Calculated properties

At the r2SCAN level, Al5P4As in I-4 shows a Debye temperature from elastic constants of 523.3 K.